First-principles data

compound & system & method & remark & electron affinity χ [eV] \\
\hline
AlCl4Cr3O4 & Va(O)⁰ (next to 4 Cr) in a sheet, 24 atoms per supercell & PBE & doubtful & 5.00 \\